{"formula": "aqueous cleavage of the Si-H bond of Si(OH)-H on an edge of a ten-atom cage cut from silicon and capped with H, as on a (100) face (a cluster model of silicon) by HF with H3O⁺", "case": "associative route in 1 M pre-associated etchant with 3 extra explicit solvent waters, an alternative to the lowest-lying route located", "xc": "PBE0-D3(BJ)/SMD//B3LYP-D4", "remark": "this method missed its lab check", "Gibbs free energy of activation ΔG‡ at 25 °C for the greatest climb from the reactants or any previously reached minimum [kJ mol⁻¹]": 74.4}
{"formula": "adsorbate-free Co (0001) facet", "case": "C atom (bonded to H, 2 C and Mo, and to Co of the surface) of intact adsorbed Mo(C6H6)2, adsorption density 1.19 nm⁻²", "xc": "PBEsol ΔSCF on r²SCAN+rVV10 geometries", "remark": "not checked against measurements; partly dissociated, with a bond stretched by over 18%", "core-level C 1s binding-energy shift (relative to C bonded to H, 2 C and Mo in gaseous Mo(C6H6)2, after adding the adsorbate-free surface's work function) [eV]": -0.66}
{"formula": "BN", "sg": "P6₃mc, No. 186", "case": "wurtzite, uniaxial tension along [21̄1̄0], all other stress components relaxed", "xc": "r²SCAN", "tensile stress (true) at 15% extension [GPa]": 84.4}
{"formula": "OH-terminated α-cristobalite SiO₂(101) with 4.9 single Si-OH groups per nm²", "case": "band of the bend of OH bonded to Si (mixed with the Si-O stretch of OH bonded to Si; the lower in wavenumber of 2 such; 3 modes per cell) at the reacting site after the step Hf-O-H* + TiCl4 → Hf-O-TiCl3* + HCl (earlier: HfCl4 binds at O-H and loses Cl as HCl, then H2O replaces the grafted group's Cl with OH, releasing HCl (three times)), supercell cross-section 1.6 nm²", "xc": "rev-vdW-DF2", "remark": "such values missed their lab check in r2SCAN+rVV10; the product may have lower forms", "mean harmonic wavenumber weighted by IR intensity [cm^-1]": 870}
{"formula": "Al self-diffusion along the coincidence interface of Al(111) with N-terminated TiN(111)", "case": "13:12 heterointerface supercell, azimuthal angle 16.1°, misfit strain of -1.7% and -1.7% accommodated in TiN", "xc": "r²SCAN", "remark": "this method missed its lab check; an idealized interface; the clean interface may be only metastable", "Em of the Al vacancy along [1̄01] [eV]": 0.62, "Em of the Al vacancy along [12̄1] [eV]": 0.62, "Em^SIA along [1̄01] for Al [eV]": 0.13, "Em^SIA along [12̄1] for Al [eV]": 0.13}
{"formula": "gaseous SbMe2(NEtMe)⁺", "case": "doublet, cation of: (ethylmethylamido)dimethylantimony", "xc": "ωB97X-D3(BJ)", "ZPE [eV]": 5.002}
{"formula": "elementary step CH₃CH(CH₃)OH* → CH₃C(CH₃)OH* + H* on PF₃-covered Ru(0001) with 2.9 preadsorbed PF₃ per nm²", "case": "cell cross-section 1.02 nm^2", "xc": "harmonic transition-state theory on RPBE//rev-vdW-DF2", "remark": "may be too fast, as any rise to the separated fragments isn't counted", "decadic logarithm of the forward rate coefficient in s⁻¹ at 200 °C": 0.2, "decadic logarithm of the forward rate coefficient in s⁻¹ at 300 °C": 2.3, "decadic logarithm of the forward rate coefficient in s⁻¹ at 400 °C": 3.8}
{"formula": "hexagonal SiC (4H, P6₃mc) with 1.3×10²¹ Cd atoms/cm³ occupying 2.78% of the C positions", "case": "ordered array of neutral impurities on hexagonal (h) sites, 4 nearest-neighbor Si, pure host's r2SCAN lattice, local symmetry 3m, spin-orbit coupling neglected", "xc": "LAK on r²SCAN geometries", "remark": "not checked against measurements; another form is close in energy, and other methods may prefer it", "calculated ε̄_p(maj) − EV of the in-gap Cd p level, majority spin [eV]": 2.09, "calculated bottom of the Cd p in-gap level in the majority-spin channel, referenced to the valence band maximum [eV]": 1.68, "calculated majority-spin Cd p gap-level top, E − E_VBM [eV]": 2.68, "electron occupancy of the spin-up (majority) Cd p level in the gap [%]": 74, "Cd-projected weight of the majority-spin Cd p level within the bandgap [%]": 29}